Calculations on Ca5Ge2N6 (C2/c) with DFT-r2SCAN yield a field gradient Vzz (Ge) of 7.56 ×10²¹ V/m², a field gradient's asymmetry (Ge) of 0.95, a quadrupole coupling size (Ge) of 35.8 MHz and a highest NQR line (Ge) of 5.51 MHz.

With DFT-r2SCAN, we obtain for Ga2Pd2YZn (P-3m1) a field gradient Vzz (Y) of -0.43 ×10²¹ V/m², a field gradient's asymmetry (Y) of 0.00, a field gradient Vzz (Zn) of 4.15 ×10²¹ V/m², a field gradient's asymmetry (Zn) of 0.00, a quadrupole coupling size (Zn) of 12.2 MHz and a highest NQR line (Zn) of 3.67 MHz.

Calculations on AgPd6Pt (P4/mmm) with DFT-r2SCAN yield a field gradient Vzz (Ag) of 1.14 ×10²¹ V/m² and a field gradient's asymmetry (Ag) of 0.00.

Calculations on BiO6SrTa (P-31c) with DFT-r2SCAN yield a field gradient Vzz (Sr) of -0.42 ×10²¹ V/m², a field gradient's asymmetry (Sr) of 0.00, a quadrupole coupling size (Sr) of 3.11 MHz, a highest NQR line (Sr) of 0.519 MHz, a field gradient Vzz (Bi) of 7.65 ×10²¹ V/m² and a field gradient's asymmetry (Bi) of 0.00.